DFT results

At the DD-PBE0 on HSE06 geometries level, a complex of Sb at a substitutional site and a single vacancy (Sb_Ge–V_Ge) in diamond-cubic Ge (at the measured lattice, charge -2, spin 1/2, about Cs symmetry, nucleus: Ge with 3 Ge at 2.48 to 2.53 Å, with the most spin, mean of 2 alike) (remark: probably depends on the cell's size; the isotropic part lacks core polarization) shows a ⁷³Ge isotropic HF parameter a of -119 MHz and a ⁷³Ge axial hyperfine parameter b (defined by A∥ = a + 2b) of -5.05 MHz.